Simulation summary

compound; symmetry; method; remark; net spin moment [μB per atom]
cubic rubidium sodium cerium fluoride (Rb2NaCeF6); Fm-3m, #225; r2SCAN+U; the magnetic order is undecided; 0.10